Within r²SCAN, a H_i-Ti_Hf pair in baddeleyite-type HfO2 (charge +1, C1 symmetry, local vibrational mode: the highest of 2, mainly a stretch of O-H) is found to have a harmonic wavenumber ν̃ of 3581 cm-1, a harmonic LVM frequency ω after D-for-H substitution at the defect of 2602 cm-1 and a harmonic LVM frequency with one ¹⁶O located 0.97 Å from the defect H replaced by ¹⁸O of 3570 cm-1.
The band of the antisymmetric deformation of GeH3 bonded to Ge (4 modes per cell) at the reacting site after the step Ge2H6(g) → GeH3* + GeH3* (at neighbouring atoms of two dimers in one row (bare Ge and bare Ge)) on Si(001)-(2×1):H surface (termination intact outside the sites involved) (in-plane cell area of 2.4 nm²) was studied in GGA-PBEsol (remark: the product may have lower forms), where its harmonic band position averaged over modes with intensities as weights equals 837 cm-1.
A loss peak (mostly the O-H stretch of hydrogen-bonded OH bonded to Si; the higher in wavenumber of 2 such) in the infrared difference spectrum (after less before, reacting groups only, field normal to the surface, 20 cm-1 line width) of the step Hf-O-H* + HfCl4 → Hf-O-HfCl3* + HCl (earlier: HfCl4 binds at O-H and loses Cl as HCl, then H2O replaces the grafted group's Cl with OH, releasing HCl (three times)) on α-cristobalite SiO2(101) with 4.9 single silanols per nm² (1.6 nm² cell) was studied in r2SCAN+rVV10 (remark: such values missed their lab check in r2SCAN+rVV10; the product may have lower forms), where its band position (harmonic approximation) equals 3359 cm-1.
The band of the N-C stretch of CH3 bonded to N (the 3rd highest in wavenumber of 3 such; 2 modes per cell) at the reacting site after the step N-H* + Hf(NEtMe)4 → N-Hf(NEtMe)3* + HNEtMe on (10-10) face of AlN whose topmost Al atoms each carry one NH2 and whose topmost N atoms each carry one H (in-plane cell area of 0.9 nm²) was studied in rev-vdW-DF2 (remark: the product may have lower forms), where its harmonic band position averaged over modes with intensities as weights equals 972 cm-1.